formula; case; method; remark; net Ni growth per cycle (400 °C) [atoms/nm²]; net Si growth per cycle (400 °C) [atoms/nm²]
thermal ALD of NiSi2 on Si-terminated NiSi2(111) from NiCp2, then SiH3Cl; doses: 10 Pa for 2 s then 100 Pa for 10 s, with 5 s purges; a mean-field microkinetic model on RPBE//rev-vdW-DF2 (worse than guessing on published processes); "this model missed its lab check; growth from the precursor alone may be false; the model has no sink for the precursor's carbon, so any that stays limits growth; some by-products' volatility is assumed; saturation is unsure, as dense layers rebuild the surface; no growth of NiSi2; that may be false, as this functional puts deposition too far uphill; not yet steady"; 0.00; 0.0054